lanthanum silver fluoride (La$_2$AgF$_8$) (C2/m) by HSE -> near-Fermi-level density of states (DOS, window half-width ≈ 0.4 eV) 0.240 states/eV per atom
calcium iron lead oxide (Ca$_3$Fe$_2$PbO$_9$) (P-3m1), lattice fixed to that of Ba$_3$Fe$_2$PbO$_9$ by r2SCAN+rVV10 -> near-Fermi-level density of states (DOS, window half-width ≈ 0.4 eV) 0.116 states/eV per atom, spin polarisation in the vicinity of the Fermi level 69.73 %, maximum local spin moment 3.360 Bohr magnetons